Computed values

1. Ir(111)-supported Pd3Cu overlayer (strain +2%): VASP (RPBE) d-band centre -1.89 eV, lowest exchange energy with the second layer 0.49 eV, height of OH above the scaling line -0.18 eV, overpotential of oxygen reduction 1.07 V
2. zinc-doped GaAs with a dopant concentration of 10^18.07 cm⁻³, annealed at 600 °C after growth at 1000 °C, an anion share of 0.37 and a hydrogen partial pressure of 10^−4 bar: our DFT code (r2SCAN) log10 of the holes per cm³ 18.01, log10 of the compensating charge per cm³ 12.43, log10 of the solubility per cm³ 20.68, supersaturation -1.31 eV